DFT results

Formula, System, Theory, Remark, Energy relative to the polar Pca21 film [meV per formula unit]
"O-deficient, Mg-doped monoclinic HfO2 (P21/c), 3.12% of cation sites holding Mg and 1.56% of O sites empty for charge neutrality", "clamped to the polar phase's (001) plane at +1% biaxial strain, in its own lowest orientation, one quasi-random Hf31MgO63 cell", PBEsol, not checked against measurements, -57.7
antipolar Pbca-ZrO2 with 6.25% of the host cations replaced by yttrium and 1.56% of the oxygen sites left vacant to compensate, "clamped to the polar phase's (111) plane at -1% biaxial strain, in its own lowest orientation, one quasi-random Zr30Y2O63 cell", PBEsol, not checked against measurements, -7.2
monoclinic (P21/c) HfO2 with Ce on 6.25% of the cation sites, "clamped to the polar phase's (111) plane at -1% biaxial strain, in its own lowest orientation, one quasi-random Hf30Ce2O64 cell", LDA, not checked against measurements; the monoclinic phase is strongly distorted, 43.7
antipolar Pbca-Hf0.5Zr0.5O2 with 3.12% of the host cations replaced by calcium and 1.56% of the oxygen sites left vacant to compensate, "clamped to the polar phase's (001) plane at -3% biaxial strain, in its own lowest orientation, one quasi-random Zr16Hf15CaO63 cell", r2SCAN+rVV10, not checked against measurements, -88.7
"ZrO2 + 6.25 at.% Ti (cation basis), orthorhombic Pbca, antipolar", "clamped to the polar phase's (001) plane at 0% biaxial strain, in its own lowest orientation, one quasi-random Zr30Ti2O64 cell", r2SCAN, not checked against measurements, -2.1
Y/Nb co-doped tetragonal ZrO2 (P42/nmc) with 6.25% Y and 6.25% Nb on the cation sites, "clamped to the polar phase's (001) plane at -2% biaxial strain, in its own lowest orientation, one quasi-random Zr28Y2Nb2O64 cell", r2SCAN+rVV10, this method missed its lab check, -1.6
tetragonal (P42/nmc) ZrO2 with Ce on 6.25% of the cation sites, "clamped to the polar phase's (111) plane at 0% biaxial strain, in its own lowest orientation, one quasi-random Zr30Ce2O64 cell", LDA, the same calculation in r2SCAN+rVV10 missed its lab check, -0.7
monoclinic (P21/c) Hf0.5Zr0.5O2 with Ga on 6.25% of the cation sites and compensating vacancies on 1.56% of the O sites, "clamped to the polar phase's (001) plane at +1% biaxial strain, in its own lowest orientation, one quasi-random Hf15Zr15Ga2O63 cell", PBEsol, not checked against measurements, -49.1
tetragonal (P42/nmc) HfO2 with Si on 6.25% of the cation sites, "clamped to the polar phase's (001) plane at +1% biaxial strain, in its own lowest orientation, one quasi-random Hf30Si2O64 cell", PBEsol, "the same calculation in r2SCAN+rVV10 missed its lab check; the polar phase is strongly distorted; the tetragonal cell is distorted, and is tetragonal only on average", -15.5
antipolar Pbca-Hf0.5Zr0.5O2 with 6.25% of the host cations replaced by yttrium and 1.56% of the oxygen sites left vacant to compensate, "clamped to the polar phase's (111) plane at +3% biaxial strain, in its own lowest orientation, one quasi-random Hf15Zr15Y2O63 cell", r2SCAN, not checked against measurements, 1.0
polar orthorhombic (Pca21) HfO2 with Ba on 3.12% of the cation sites and compensating vacancies on 1.56% of the O sites, "clamped to the polar phase's (111) plane at +3% biaxial strain, in its own lowest orientation, one quasi-random Hf31BaO63 cell", r2SCAN, not checked against measurements, 0.0
"Hf0.5Zr0.5O2 + 6.25 at.% Ce (cation basis), orthorhombic Pbca, antipolar", "clamped to the polar phase's (111) plane at +3% biaxial strain, in its own lowest orientation, one quasi-random Hf15Zr15Ce2O64 cell", PBEsol, not checked against measurements, -0.3
tetragonal (P42/nmc) ZrO2 with Sr on 3.12% of the cation sites and compensating vacancies on 1.56% of the O sites, "clamped to the polar phase's (111) plane at +1% biaxial strain, in its own lowest orientation, one quasi-random Zr31SrO63 cell", r2SCAN, the same calculation in r2SCAN+rVV10 missed its lab check; the tetragonal cell has distorted in this method, 18.6
t-ZrO2:Mg (P42/nmc) with 3.12% Mg on the cation sublattice and 1.56% charge-compensating V_O on the O sublattice, "clamped to the polar phase's (111) plane at 0% biaxial strain, in its own lowest orientation, one quasi-random Zr31MgO63 cell", r2SCAN, the same calculation in r2SCAN+rVV10 missed its lab check, 21.0
antipolar orthorhombic Pbca ZrO2, "clamped to the polar phase's (111) plane at -3% biaxial strain, in its own lowest orientation", PBEsol, not checked against measurements, -20.0
polar orthorhombic (Pca21) HfO2 with Ti on 6.25% of the cation sites, "clamped to the polar phase's (111) plane at +2% biaxial strain, in its own lowest orientation, one quasi-random Hf30Ti2O64 cell", LDA, not checked against measurements, 0.0
antipolar orthorhombic (Pbca) ZrO2 with Sc on 6.25% of the cation sites and compensating vacancies on 1.56% of the O sites, "clamped to the polar phase's (001) plane at +2% biaxial strain, in its own lowest orientation, one quasi-random Zr30Sc2O63 cell", r2SCAN+rVV10, not checked against measurements, -19.4
polar orthorhombic (Pca21) Hf0.5Zr0.5O2 with Ti on 6.25% of the cation sites, "clamped to the polar phase's (001) plane at -1% biaxial strain, in its own lowest orientation, one quasi-random Hf15Zr15Ti2O64 cell", HSE06 on r2SCAN+rVV10 geometries, not checked against measurements, 0.0
antipolar orthorhombic (Pbca) Hf0.5Zr0.5O2 with La on 6.25% of the cation sites and compensating vacancies on 1.56% of the O sites, "clamped to the polar phase's (111) plane at -2% biaxial strain, in its own lowest orientation, one quasi-random Hf15Zr15La2O63 cell", PBEsol, not checked against measurements, -3.8
polar orthorhombic (Pca21) ZrO2 with Si on 6.25% of the cation sites, "clamped to the polar phase's (001) plane at -3% biaxial strain, in its own lowest orientation, one quasi-random Zr30Si2O64 cell", r2SCAN, not checked against measurements, -32.6
non-ferroelectric orthorhombic HfO2 with Pbcn symmetry, "clamped to the polar phase's (111) plane at +3% biaxial strain, in its own lowest orientation", r2SCAN, not checked against measurements, -10.4
antipolar Pbca-Hf0.5Zr0.5O2 with 3.12% of the host cations replaced by magnesium and 1.56% of the oxygen sites left vacant to compensate, "clamped to the polar phase's (111) plane at +1% biaxial strain, in its own lowest orientation, one quasi-random Zr16Hf15MgO63 cell", LDA, not checked against measurements, -7.3
polar orthorhombic (Pca21) ZrO2 with Ca on 3.12% of the cation sites and compensating vacancies on 1.56% of the O sites, "clamped to the polar phase's (001) plane at +2% biaxial strain, in its own lowest orientation, one quasi-random Zr31CaO63 cell", HSE06 on r2SCAN+rVV10 geometries, not checked against measurements, -15.1
antipolar Pbca-Hf0.5Zr0.5O2 with 6.25% of the host cations replaced by scandium and 1.56% of the oxygen sites left vacant to compensate, "clamped to the polar phase's (111) plane at +3% biaxial strain, in its own lowest orientation, one quasi-random Hf15Zr15Sc2O63 cell", r2SCAN, not checked against measurements, 5.2
polar orthorhombic (Pca21) Hf0.5Zr0.5O2 with Al on 6.25% of the cation sites and compensating vacancies on 1.56% of the O sites, "clamped to the polar phase's (111) plane at 0% biaxial strain, in its own lowest orientation, one quasi-random Hf15Zr15Al2O63 cell", r2SCAN+rVV10, not checked against measurements, 0.0
"O-deficient, Gd-doped monoclinic ZrO2 (P21/c), 6.25% of cation sites holding Gd and 1.56% of O sites empty for charge neutrality", "clamped to the polar phase's (001) plane at +3% biaxial strain, in its own lowest orientation, one quasi-random Zr30Gd2O63 cell", LDA, not checked against measurements, -94.0
P21/c monoclinic phase of ZrO2 with Ge dopants occupying 6.25% of cation sites, "clamped to the polar phase's (001) plane at -2% biaxial strain, in its own lowest orientation, one quasi-random Zr30Ge2O64 cell", r2SCAN+rVV10, not checked against measurements, -28.4
tetragonal (P42/nmc) ZrO2 with Ba on 3.12% of the cation sites and compensating vacancies on 1.56% of the O sites, "clamped to the polar phase's (111) plane at +3% biaxial strain, in its own lowest orientation, one quasi-random Zr31BaO63 cell", r2SCAN+rVV10, "this method missed its lab check; the tetragonal cell is distorted, and is tetragonal only on average", 8.3
"monoclinic HfO2 (P21/c) missing 1.56% of its O atoms, with the resulting vacancies uncompensated", "clamped to the polar phase's (001) plane at +2% biaxial strain, in its own lowest orientation, Hf32O63 cell", r2SCAN+rVV10, not checked against measurements, -70.4
polar orthorhombic HfO2 (space group 29) with cation-site Al at 6.25% and compensating O vacancies on 1.56% of the O sublattice, "clamped to the polar phase's (001) plane at -2% biaxial strain, in its own lowest orientation, one quasi-random Hf30Al2O63 cell", HSE06 on r2SCAN+rVV10 geometries, not checked against measurements, -29.5
"O-deficient, Al-doped monoclinic ZrO2 (P21/c), 6.25% of cation sites holding Al and 1.56% of O sites empty for charge neutrality", "clamped to the polar phase's (001) plane at -3% biaxial strain, in its own lowest orientation, one quasi-random Zr30Al2O63 cell", LDA, not checked against measurements, -19.2
"charge-compensated Sc-doped HfO2, space group Pbcn (No. 60), 6.25% cation-site doping, 1.56% of O sites vacant", "clamped to the polar phase's (001) plane at -3% biaxial strain, in its own lowest orientation, one quasi-random Hf30Sc2O63 cell", r2SCAN, not checked against measurements, -23.0